Simulation summary

HSE06 predicts that triclinic Al8O28SiV7 [P1, No. 1] has a density of 3.36 g/cm³ and an energy above competing phases of 65 meV/atom.
r2SCAN+rVV10 predicts that CdBe4Te5 [I-4] has a density of 5.34 g/cm³, an energy above competing phases of 23 meV/atom and a cohesive energy of 3.39 eV/atom.
r2SCAN+rVV10 gives orthorhombic LuO3Pr [Pnma, No. 62] a density of 8.41 g/cm³ and an energy above competing phases of -11 meV/atom.
r2SCAN+rVV10 gives monoclinic KO2Sb [C2/c, No. 15] a density of 4.43 g/cm³, an energy above competing phases of -36 meV/atom and a cohesive energy of 4.03 eV/atom.
r²SCAN predicts that tetragonal Ga2Pd2Pr [P4/nmm, No. 129] has a density of 8.52 g/cm³, an energy above competing phases of -11 meV/atom and a states at Fermi level of 0.61 per eV per atom.
r²SCAN gives InNbBO3N [P3] a density of 4.03 g/cm³, an energy above competing phases of 74 meV/atom and a cohesive energy of 6.05 eV/atom.
r2SCAN+U+rVV10 predicts that MnGe2O6 [P42/mnm] has a density of 5.91 g/cm³ and an energy above competing phases of 0 meV/atom.
r²SCAN gives tetragonal GaWZn2 [P4/mmm, No. 123] a density of 11.16 g/cm³, a cohesive energy of 3.26 eV/atom and a states at Fermi level of 0.43 per eV per atom.